DFT results

| compound | case | functional | remark | ¹⁷O quadrupole coupling C_Q (eQV_zz/h) [MHz] | quadrupolar asymmetry |
|---|---|---|---|---|---|
| low-density amorphous InGaZnO4 (4.75 g/cm³) | O atom (bonded to 3 In; 3.63 Å from the defect) at an O vacancy (charge 0; the missing O was bonded to 3 In and 1 Ga; nearest metals In at 1.6 Å, In at 2.2 Å, In at 2.5 Å, Ga at 2.6 Å and Zn at 3.4 Å) | r2SCAN | such values missed their lab check; a learned potential made the glass | 4.23 | 0.51 |